Crystal, System, Method, Remark, ¹⁷O quadrupolar coupling constant C_Q [MHz], Quadrupolar asymmetry
amorphous InGaZnO4 of low density (5.24 g/cm³), "O atom (neighbours Zn at 1.95 Å (which has 4 O), Zn at 1.96 Å (3 O), Zn at 2.05 Å (3 O), In at 2.13 Å (5 O); 3.35 Å from the defect) at an O vacancy (charge 0; the missing O was bonded to 1 In and 2 Zn; nearest metals Zn at 1.6 Å, In at 1.8 Å, Zn at 2.1 Å, Zn at 3.8 Å and In at 4.0 Å)", LAK on r2SCAN geometries, such values missed their lab check; a learned potential made the glass, -1.61, 0.38